First-principles data

- Hf site occupied by Y in a stack of amorphous HfO$_2$ between two TiN(001) contacts, 2.4 Å from the electrode's outer plane at interface 1, at a site bonded to 1 N + 5 O, 8.6×10¹³ per cm²: HSE06 hybrid DFT (remark: one site in one model; a hybrid's energy for a metal is a doubtful reference; not checked against measurements) formation energy at the electrode's Fermi level (against hcp Y and hcp Hf) -0.71 eV